{"formula": "Pd2AuZn6", "sg": "P-62m", "xc": "DFT-r2SCAN", "electronic density of states N(EF) with SO coupling [per eV per atom]": 0.29}
{"formula": "tetragonal Sr2Zn4AlSn3", "sg": "P-4m2, no. 115", "xc": "DFT-r2SCAN", "electronic density of states N(EF) with SO coupling [per eV per atom]": 0.22}